| Crystal | Space group | Method | Bulk modulus [GPa] |
|---|---|---|---|
| monoclinic KHoBeF₆ | P2₁/m, #11 | r2SCAN+rVV10 | 60 |
| CaNi2Zn3 | P6/mmm | r²SCAN | 100 |